At the DD-RSH-CAM level, a F interstitial (F_{i}) in Al4Sb3As (space group P-43m, No. 215) (alloy with an ordered atomic arrangement) shows a r_min(F–Al), charge state q = +1 of 1.72 Å and a r_min(F–Al), charge state q = -1 of 1.88 Å.